| Formula | Symmetry | System | Functional | Remark | Formation energy [eV] |
|---|---|---|---|---|---|
| triclinic SnGe3SeTe3 | P1, no. 1 | neutral Ge monovacancy (site 3 of 3), 32-atom supercell, -1% in-plane biaxial strain, (001)-oriented in the ordered crystal's frame, pure-element reservoirs | PET-MAD-S 1.6 (machine-learned potential) | - | -0.04 |
| orthorhombic NbTi3O8 | Cmmm, no. 65 | neutral O monovacancy (site 2 of 3), relative to the pure elements, supercell of 24 atoms | SevenNet-l3i5 (machine-learned potential) | - | 5.06 |
| hexagonal Re2C | P63/mmc, no. 194 | neutral interstitial O atom, C-rich case, periodic cell with 24 atoms | LDA | doubtful: it includes the strain energy of another functional's geometry | 1.71 |
| WC-type NbN | P-6m2 | neutral Nb vacancy, under -0.5% of biaxial strain in the (0001) plane, 36-atom cell, Nb-rich | SevenNet-l3i5 (machine-learned potential) | - | 3.89 |
| orthorhombic La-123 | - | neutral O monovacancy (site 4 of 4), relative to the pure elements, supercell of 26 atoms | MACE-MPA-0 (machine-learned potential) | - | 2.42 |
| monoclinic GaAl7As8 | C2/m, no. 12 | neutral Al antisite on the As site (site 1 of 3), relative to the pure elements, supercell of 32 atoms | PBEsol | - | 1.43 |
| Hf3ZrO8 | Amm2 | neutral O vacancy (site 1 of 6), 24-atom cell, from the pure elements | MACE-MPA-0+D3(BJ) (machine-learned potential) | - | 6.01 |
| YSc5N6 | P-3m1 | neutral H interstitial, 36-atom cell, from the pure elements | PET-OMAD-S (machine-learned potential) | - | 0.60 |